Calculated properties

Calculations on K₂WAgBr₆ [Fm-3m] with LAK yield an electronic DOS in a window of about ±0.2 eV centered on the Fermi energy of 1.237 states/eV per atom. Calculations on ZrNbCN [P4/mmm] ([001] axis strained uniaxially by -0.5%) with GGA-PBEsol yield an electronic DOS in a window of about ±0.2 eV centered on the Fermi energy of 0.356 states/eV per atom, a Fermi-surface average of v_F of 7.912 10⁵ m/s, an E_strain of 0.676 meV/atom and a uniaxial stress (+ tensile, − compressive) of -3.441 GPa. Calculations on NbSnS₄ [P2/m] ([010] axis strained uniaxially by -2.25%) with PBE+D3(BJ) yield an electronic DOS in a window of about ±0.2 eV centered on the Fermi energy of 0.407 states/eV per atom and a uniaxial stress (+ tensile, − compressive) of -2.702 GPa. In experiments on CoO (Fm-3m), the ordered moment is 3.7 μB (rock salt, for Co). Calculations on cubic cobaltous oxide [Fm-3m] with GGA-PBEsol (remark: not the ground state) yield an electronic DOS in a window of about ±0.2 eV centered on the Fermi energy of 1.936 states/eV per atom, a Fermi-surface average of v_F of 1.159 10⁵ m/s, an electron spin polarization in an energy window around E_F of -77.35 % and a largest local spin magnetic moment μ_spin of 2.551 μ_B. Calculations on MgTaHg6 [P-6m2] with GGA-PBE yield an electronic DOS in a window of about ±0.2 eV centered on the Fermi energy of 0.472 states/eV per atom. Calculations on WC-type molybdenum mononitride with DFT-LDA yield an electronic DOS in a window of about ±0.2 eV centered on the Fermi energy of 0.521 states/eV per atom and a Fermi-surface average of v_F of 6.493 10⁵ m/s. Calculations on TiMoN2 [P-6m2] (on the lattice of ZrMoN2) with RPBE yield an electronic DOS in a window of about ±0.2 eV centered on the Fermi energy of 0.672 states/eV per atom and a Fermi-surface average of v_F of 1.968 10⁵ m/s. Calculations on Mn₂IrCo [C2/m] (at a pressure of 7.5 GPa) with DFT-LDA (remark: not the ground state) yield an electronic DOS in a window of about ±0.2 eV centered on the Fermi energy of 1.525 states/eV per atom, a Fermi-surface average of v_F of 2.833 10⁵ m/s and a largest local spin magnetic moment μ_spin of 0.000 μ_B. With GGA-PBEsol, we obtain for Pd₂Co₃ [R-3m] an electronic DOS in a window of about ±0.2 eV centered on the Fermi energy of 0.989 states/eV per atom, an electron spin polarization in an energy window around E_F of -68.04 % and a largest local spin magnetic moment μ_spin of 1.887 μ_B. With PBE+SOC, we obtain for Pt₃S₄Se₂ [P-3m1] (remark: doubtful) an electronic DOS in a window of about ±0.2 eV centered on the Fermi energy of 0.149 states/eV per atom. With DFT-LDA, we obtain for Be₃Al [P-6m2] an electronic DOS in a window of about ±0.2 eV centered on the Fermi energy of 0.279 states/eV per atom and a Fermi-surface average of v_F of 8.963 10⁵ m/s. Calculations on ZrNbSi2 [Pmm2] (on the lattice of TiNbSi2) with DFT-LDA yield an electronic DOS in a window of about ±0.2 eV centered on the Fermi energy of 0.522 states/eV per atom and a Fermi-surface average of v_F of 5.405 10⁵ m/s. With r2SCAN meta-GGA, we obtain for Ge₃Sn [P2₁/m] (+1.6% (001) biaxial strain, out-of-plane dimension fixed) an electronic DOS in a window of about ±0.2 eV centered on the Fermi energy of 0.084 states/eV per atom, an E_strain of 5.214 meV/atom and a half-trace of the in-plane stress tensor (compression negative) of 2.191 GPa. Calculations on Ti₃PtSi₄ [Pm] with GGA-PBEsol yield an electronic DOS in a window of about ±0.2 eV centered on the Fermi energy of 0.636 states/eV per atom. Calculations on AgCuAl₂ [Cm] with RPBE yield an electronic DOS in a window of about ±0.2 eV centered on the Fermi energy of 0.333 states/eV per atom and a Fermi-surface average of v_F of 9.343 10⁵ m/s. Calculations on Sn₂SiC [R3m] with rev-vdW-DF2 yield an electronic DOS in a window of about ±0.2 eV centered on the Fermi energy of 0.408 states/eV per atom and a Fermi-surface average of v_F of 6.952 10⁵ m/s. With GGA-PBEsol, we obtain for Fe₂Co₅Ni [P4/mmm] ([001] axis strained uniaxially by -2%) an electronic DOS in a window of about ±0.2 eV centered on the Fermi energy of 1.125 states/eV per atom, an electron spin polarization in an energy window around E_F of -58.09 %, a largest local spin magnetic moment μ_spin of 2.333 μ_B, an E_strain of 2.571 meV/atom and a uniaxial stress (+ tensile, − compressive) of -3.448 GPa. With vdW-DF-cx+U, we obtain for CoTi₂P₂Cl₂ [Cm] an electronic DOS in a window of about ±0.2 eV centered on the Fermi energy of 0.717 states/eV per atom. Calculations on GaVTe₄ [P-6m2] with r2SCAN meta-GGA (remark: doubtful: the cell's symmetry or starting geometry may have kept it from a lower structure) yield an electronic DOS in a window of about ±0.2 eV centered on the Fermi energy of 0.482 states/eV per atom, an electron spin polarization in an energy window around E_F of 6.03 % and a largest local spin magnetic moment μ_spin of 1.208 μ_B. Calculations on Ni₃ISn₂N [R3m] (under uniaxial strain of -1.5% in the [1-100] direction, other dimensions fixed) with GGA-PBEsol yield an electronic DOS in a window of about ±0.2 eV centered on the Fermi energy of 0.471 states/eV per atom, an E_strain of 1.063 meV/atom and a uniaxial stress (+ tensile, − compressive) of -1.247 GPa. With GGA-PBE, we obtain for Ca₂CuGe [Amm2] an electronic DOS in a window of about ±0.2 eV centered on the Fermi energy of 0.567 states/eV per atom and a Fermi-surface average of v_F of 3.730 10⁵ m/s. With r2SCAN meta-GGA, we obtain for RuTiCN [P6₃mc] (at a pressure of 4 GPa) an electronic DOS in a window of about ±0.2 eV centered on the Fermi energy of 0.419 states/eV per atom. With GGA-PBEsol, we obtain for Ga₄N₃Sb [P3m1] an electronic DOS in a window of about ±0.2 eV centered on the Fermi energy of 0.148 states/eV per atom. Calculations on PdAuAg₆ [P4/mmm] (-2.4% isotropic strain within the (001) plane) with LAK yield an electronic DOS in a window of about ±0.2 eV centered on the Fermi energy of 0.230 states/eV per atom. With r2SCAN meta-GGA, we obtain for W3GeSi5 [Cm] (+1.5% uniaxial strain along [010]) (remark: doubtful) an electronic DOS in a window of about ±0.2 eV centered on the Fermi energy of 0.077 states/eV per atom. With LAK, we obtain for WMoIrPt [Pmm2] an electronic DOS in a window of about ±0.2 eV centered on the Fermi energy of 0.458 states/eV per atom and a Fermi-surface average of v_F of 5.889 10⁵ m/s. With PBE+D3(BJ), we obtain for palladium ditelluride (PdTe₂) [P-3m1] an electronic DOS in a window of about ±0.2 eV centered on the Fermi energy of 0.482 states/eV per atom, a Fermi-surface average of v_F of 6.790 10⁵ m/s, an isotropic shear modulus μ (Hill approximation) of 31.79 GPa, a modulus of elasticity (Hill average) of 83.25 GPa, a second-order elastic constant C11 of 127.2 GPa and a second-order elastic constant C12 of 52.87 GPa. With GGA-PBEsol, we obtain for CoNi₃CuAl₅ [P4mm] an electronic DOS in a window of about ±0.2 eV centered on the Fermi energy of 0.398 states/eV per atom, an electron spin polarization in an energy window around E_F of 7.77 % and a largest local spin magnetic moment μ_spin of 0.366 μ_B. Calculations on Fe2PtNi [P2/m] with GGA-PBEsol yield an electronic DOS in a window of about ±0.2 eV centered on the Fermi energy of 0.887 states/eV per atom, a Fermi-surface average of v_F of 3.102 10⁵ m/s, an electron spin polarization in an energy window around E_F of -56.25 % and a largest local spin magnetic moment μ_spin of 2.782 μ_B. Calculations on Zn₂PCl [P-6m2] with r2SCAN+D3(BJ) yield an electronic DOS in a window of about ±0.2 eV centered on the Fermi energy of 0.116 states/eV per atom. With optB88-vdW, we obtain for SnGe₇ [Amm2] ([100] axis strained uniaxially by +1%) an electronic DOS in a window of about ±0.2 eV centered on the Fermi energy of 0.059 states/eV per atom, an E_strain of 0.585 meV/atom and a uniaxial stress (+ tensile, − compressive) of 0.780 GPa. With GGA-PBE, we obtain for RhCo [R-3m] an electronic DOS in a window of about ±0.2 eV centered on the Fermi energy of 1.485 states/eV per atom, a Fermi-surface average of v_F of 3.473 10⁵ m/s, an electron spin polarization in an energy window around E_F of -31.83 % and a largest local spin magnetic moment μ_spin of 1.905 μ_B.